* amorphous SiC:H with a hydrogen content of 42 at.% (simulation cell Si40C44H60), reaction Si-Si + H2O → Si-OH + H-Si of one molecule with one Si-Si bond, at the bond with the most stable TS found: r2SCAN on r2SCAN+rVV10 geometries (remark: barely checked against measurements; the glass is a bond-switching model; probably about 0.2 eV too low, to judge by coupled cluster on molecules) Ea (from the molecule's lowest state next to the bond) 1.71 eV
* a-TiO2 substrate with 4.1 OH per nm² after the Ru(DMBD)(CO)3 precursor has reacted to give surface-bound Ru(DMBD)(CO)2 and free CO, reaction Ru(dmbd)(CO)2* + H2 → Ru(dmbd)(CO)(H2)* + CO, 1.46 nm² of surface per supercell: optB88-vdW//r2SCAN+rVV10 (remark: not checked against measurements; one patch of a glass that a learned potential made; the ligand could probably leave far faster unaided) surface reaction barrier starting from the adsorbed state 1.78 eV, saddle-point energy relative to the isolated reactants 1.53 eV
* hydrogen-passivated Ge(100)-2×1 surface with one hydrogen atom on each dimer atom, etch step (*Ge)2GeF2 + HF(g) + H2O(g) → (*Ge)GeF3 + *GeH + H2O(g) (HF breaking the Ge-Ge back bond, with H2O as the proton's relay; once the site has reacted with 1 HF), simulation box with 1.28 nm² in-plane area: RPBE//r2SCAN+rVV10 (remark: r2SCAN+rVV10 missed its lab check on barriers; a lower path may exist) E_act (adsorbed reactants → TS) 1.70 eV, ΔETS vs. isolated reactants 1.41 eV, reverse barrier from the adsorbed products 1.14 eV
* amorphous SiO2 with 4.1 OH groups per square nanometer, reaction O-Si(OEt)3* + H2O → O-Si(OH)(OEt)2* + EtOH (co-reactant's ligand exchange; following O-H* + Si(OEt)4 → O-Si(OEt)3* + EtOH; the grafted Si is bonded to one O of the surface), slab model with a 1.45 nm² lateral cell: RPBE//r2SCAN+rVV10 (remark: r2SCAN+rVV10 missed its lab check on barriers; a higher saddle may lie on the way; a lower path may exist; one patch of a glass that a learned potential made) barrier height referenced to the adsorbed state 1.15 eV, energy of the transition state above the separated reactants 1.11 eV, reverse barrier from the adsorbed products 1.13 eV
* otherwise H-terminated Si(001)-(2×1), reaction CH3* + H* → CH4(g) (recombinative desorption) at the two atoms of one dimer (Si-CH3 and Si-H), slab model with a 2.36 nm² lateral cell: RPBE//r2SCAN+rVV10 (remark: r2SCAN+rVV10 missed its lab check on barriers) activation energy 2.78 eV, reverse barrier from the adsorbed products 1.24 eV
* clean Cu(111), reaction PhNMe2 → C8H10N* + H* (by C-H scission; PhNMe2 = N,N-dimethylaniline), 0.88 nm² of surface per supercell: rev-vdW-DF2//r2SCAN+rVV10 (remark: r2SCAN+rVV10 missed its lab check on barriers) surface reaction barrier starting from the adsorbed state 1.12 eV, saddle-point energy relative to the isolated reactants 0.16 eV
* amorphous SiBCN with 8% H (modelled as Si28B24N54C8H10), reaction Si-C + H2O → Si-OH + H-C of one molecule with one Si-C bond, at one 1.82 Å bond picked for a low transition state, with the attacked Si bonded to 3 N and 1 C, and the leaving C to 1 B and 2 Si at angles of 106° and 133° to the bond: r2SCAN+rVV10 (remark: barely checked against measurements; the glass is a bond-switching model; other bonds change too; this glass's gap and easiest reactions may be those of defects; probably about 0.2 eV too low, to judge by coupled cluster on molecules; the attacked bond doesn't fully break) Ea (from the molecule's lowest state next to the bond) 0.73 eV
* amorphous Al2O3 surface bearing 7.2 OH groups per nm², reaction O-H* + Mo(NtBu)2(NMe2)2 → O-Mo(NtBu)2(NMe2)* + HNMe2 (Mo(NtBu)2(NMe2)2 = bis(tert-butylimido)bis(dimethylamido)molybdenum) at a full inhibitor layer of bis(dimethylamino)dimethylsilane (bound by SiMe2(NMe2)2 + H* → SiC4H12N* + C2H7N; 1.8 per nm²), 1.11 nm² of surface per supercell: optB88-vdW//r2SCAN+rVV10 (remark: not checked against measurements; an unconfirmed saddle; crowded by its periodic images; one patch of a glass that a learned potential made; the slab has a lower form) surface reaction barrier starting from the adsorbed state 1.25 eV
* monolayer MoS2, with one top S in 16 missing, etch step CHF3(g) → CHF2 (on 1 S) + F (on 2 Mo) (CHF3 breaking its C-F bond), 1.40 nm² cell: rev-vdW-DF2//r2SCAN+rVV10 (remark: not checked against measurements; its electronic state is in doubt) E(TS) − E(adsorbed state) 1.47 eV, ΔETS (relative to the separated reactants) 1.28 eV, Ea,reverse relative to an intermediate 0.23 eV, overall barrier (largest rise from any state to a later one) 1.47 eV
* Al(111) with 0.9×10¹⁴ cm⁻² Br adsorbed on the terrace, etch step *AlBr2 + *Br → AlBr3(g) (the Al is an adatom, and takes Br from the terrace), periodic surface cell, 1.10 nm² in area: rev-vdW-DF2//r2SCAN+rVV10 (remark: not checked against measurements) forward activation energy, relative to the initial state (IS) 0.04 eV, reverse barrier from the adsorbed products 0.28 eV, largest cumulative energy rise from any state to a later one on the reaction and desorption pathway 1.44 eV
* organosilicate glass (SiCOH) with two methyl groups to three Si (modelled as Si27C18O45H54), reaction Si-O + CH3OH → Si-OCH3 + H-O of one molecule with one Si-O bond, at the bond with the lowest transition state found: r2SCAN on r2SCAN+rVV10 geometries (remark: barely checked against measurements; the glass is a bond-switching model; probably about 0.2 eV too low, to judge by coupled cluster on molecules) Ea (from the molecule's lowest state next to the bond) 1.27 eV
* clean Mo(110), reaction Mo(PhEt)2 → C16H19Mo* + H* (by C-H scission; Mo(PhEt)2 = bis(ethylbenzene)molybdenum) at a full inhibitor layer of butanethiol (bound by BuSH → C4H9S* + ½ H2; 5.9 per nm²), 1.54 nm² of surface per supercell: optB88-vdW//r2SCAN+rVV10 (remark: not checked against measurements; from a constrained structure, not a true saddle; the inhibitors move aside, over an unknown barrier) surface reaction barrier starting from the adsorbed state 4.77 eV